Calculated properties

The initial uptake of tetrakis(tert-butoxo)hafnium after the inhibitor butylphosphonic acid (100 Pa; a full layer wherever it stays) on pair of bare Cu(111) and, as its reference, amorphous HfO2 with 6.7 OH/nm² (under 10 Pa of precursor) was studied in transition-state theory on optB88-vdW//r2SCAN+rVV10 (no better than guessing on published processes) (remark: r2SCAN+rVV10 missed its lab check on sticking probabilities; first steps on ideal surfaces, not a film's selectivity; one patch of a glass that a learned potential made; this approach missed its lab check on selectivity; uptake on Cu(111) is rough; uptake on HfO2 is rough), where its decadic logarithm of the uptake rate ratio r(Cu(111))/r(HfO2) at 150 °C equals -21.8, its decadic logarithm of the uptake rate ratio r(Cu(111))/r(HfO2) at 250 °C equals -17.4 and its decadic logarithm of the uptake rate ratio r(Cu(111))/r(HfO2) at 350 °C equals -14.4.